Calculated properties

bare TiN(100), reaction imidazole → N2C3H3* + H* (by N-H scission, with the H going to the surface's N), 1.16 nm² cell
functional: r2SCAN+rVV10
dTS(H–N) of the bond formed in the reaction: 1.29 angstrom
dTS(N–H) of the bond cleaved in the reaction: 1.31 angstrom
lower bound on the magnitude of the imaginary vibrational frequency at the transition state: 1161 cm⁻¹

β-Si3N4(0001) with 6.0 NH2 and 6.0 NH per nm², reaction N-Hf(NEtMe)3* + NH3 → N-Hf(NH2)(NEtMe)2* + HNEtMe (co-reactant's ligand exchange; following N-H* + Hf(NEtMe)4 → N-Hf(NEtMe)3* + HNEtMe; the grafted Hf is bonded to one NH and one NH2 of the surface), 1.50 nm² cell
functional: r2SCAN+rVV10
transition-state interatomic distance of the H–N bond made in the reaction: 1.30 angstrom
transition-state interatomic distance of the Hf–N bond made in the reaction: 2.29 angstrom
TS bond length of the N–H bond that is cleaved: 1.30 angstrom
TS bond length of the Hf–N bond that is cleaved: 2.34 angstrom
lower bound on the imaginary vibrational wavenumber of the transition state: 1174 cm⁻¹